formula  system  theory  result
gaseous [Mg(NEt2)2]2  -  PBE0-D3(BJ)  shortest Mg-N distance, centre to ligand 1.923 Å; max. Mg-N bond length (central atom to ligand) 2.105 Å; IAO partial charge of the central Mg atom 1.54 e; atoms-in-molecules (AIM) charge of the central Mg atom 1.69 e; r(M···M) between the two central atoms 2.865 Å
gaseous Mg(NCO)2⁺  doublet, cation of: bis(isocyanato)magnesium  ωB97X-D3(BJ)  shortest Mg–N bond length (central atom to ligand) 1.815 Å; longest Mg–N distance from the central atom to a ligand 2.048 Å; N–Mg–N angle 180 degrees
gaseous Mg(Me-amd)2  Me-amd: N,N'-dimethylacetamidinato  PBE0-D3(BJ)  shortest Mg-N distance, centre to ligand 2.049 Å; max. Mg-N bond length (central atom to ligand) 2.053 Å; IAO partial charge of the central Mg atom 1.57 e; atoms-in-molecules (AIM) charge of the central Mg atom 1.72 e
gaseous Mg(NH2)(NEt2)  name: amido(diethylamido)magnesium  ωB97X-D3(BJ)  shortest Mg–N bond length (central atom to ligand) 1.891 Å; longest Mg–N distance from the central atom to a ligand 1.904 Å; N–Mg–N angle 180 degrees
gaseous Mg(NH2)(NEtMe)⁺  doublet, cation of: amido(ethylmethylamido)magnesium  ωB97X-D3(BJ)  shortest Mg–N bond length (central atom to ligand) 1.851 Å; longest Mg–N distance from the central atom to a ligand 2.059 Å; N–Mg–N angle 175 degrees